First-principles data

Within r2SCAN, a substitutional Si impurity at the Y site adjacent to a substitutional N impurity at the O site (Si_Y–N_O) in cubic yttria (q = +2, 6-fold coordinated Y site, host Y–O bond lengths 2.25–2.33 Å) is found to have a q_Bader(Y) for one atom 3.0 Å from the defect center of 2.19 e, a q_Bader(Y) for one atom 3.2 Å from the defect center of 2.17 e, a q_Bader(O) for one atom 3.4 Å from the defect center of -1.47 e, a q_Bader(O) for one atom 3.5 Å from the defect center of -1.47 e, a q_Bader(O) for one atom 3.6 Å from the defect center of -1.47 e and a q_Bader(Y) for one atom 3.7 Å from the defect center of 2.21 e.
Within r2SCAN+rVV10, substitutional C at the S site in a freestanding 2H-MoS2 monolayer under a tensile biaxial strain of 4% (remark: not checked against measurements) is found to have a formation energy when neutral (from graphite and α-S) of 3.82 eV.
InGaZnO4 (R3m) with Y on 11.1% of the Zn sites (1.4×10²¹ cm⁻³) (crystal with Ga and Zn in separate layers, periodic array of neutral dopants, at the undoped r2SCAN lattice, no spin-orbit coupling) was studied in TASK on r2SCAN geometries (remark: the same calculation in HSE06 missed its lab check), where its Fermi level relative to the valence band maximum equals 4.066 eV, its doping-induced increase in optical bandgap equals 1.411 eV, its electron optical effective mass equals 0.476 m0 and its unscreened plasma frequency equals 1.99 eV.
The recoil ejection of Zn from the surface of reconstructed OH-terminated amorphous InGaZnO4 (outward normal impulse on the zinc atom, bound to the surface via 4 oxygen neighbors and recessed 1.66 Å from the highest atom, recoil energy 14.99 eV, one trajectory in a 1.16 nm² cell at 0 K) was studied in r2SCAN molecular dynamics (remark: a learned potential made the glass), where its potential energy change at 8.13 fs equals 0.88 eV, its potential energy change at 16.71 fs equals 2.02 eV, its potential energy change at 24.19 fs equals 3.10 eV, its potential energy change at 33.19 fs equals 4.62 eV, its potential energy change at 43.69 fs equals 6.25 eV and its potential energy change at 55.69 fs equals 7.48 eV.
an O vacancy near the interface of amorphous Al2O3 on bixbyite In2O3(001) (0.1 Å into the bixbyite In2O3 from interface 2, at a site bonded to 1 Al + 2 In) was studied in HSE06 (remark: one site in one model; a metastable level; this method missed its lab check; includes rebonding), where its vertical level above valence band of bixbyite In2O3 (charge 0 to +1) equals 1.17 eV, its lattice relaxation energy following the vertical 0 → +1 transition equals 1.34 eV and its total mass-weighted displacement, +1/0 equals 11.6 amu^½ Å.
Within HSE06 at r2SCAN's lattice, Mg on Hf's site next to N on O's site in HfO2 (Pca21) (charge +3, at a 3-fold site of O, C1 symmetry) is found to have a mean separation of the defect's nitrogen atom from 2 neighbouring oxygen atoms of 1.245 Å.
An O atom (bonded to 4 In; 2.39 Å from the defect) at an O vacancy with one H 4.1 Å away (charge +1; as H on metal; the missing O was bonded to 4 In; the metals nearest to the vacant site are In at 2.2 Å, In at 2.3 Å, In at 2.5 Å, In at 2.7 Å and Zn at 2.9 Å) in amorphous In-Zn oxide (In:Zn = 5:1) was studied in LAK on r2SCAN geometries (remark: such values missed their lab check; a learned potential made the glass), where its ¹⁷O C_Q equals 2.34 MHz.
a Ga vacancy near the interface of pseudomorphic Al0.5Ga0.5N on GaN(0001) (4.1 Å into the Al0.5Ga0.5N from interface 1, the Ga face, (0001), of GaN against Al0.5Ga0.5N, at a site bonded to 4 N) was studied in HSE06 (remark: one site in one model; shallow levels aren't counted; the defect moves or rebonds away from this site), where its thermodynamically stable charge state for EF at the GaN valence band maximum equals 4 e and its q (EF at GaN CBM) equals -3 e.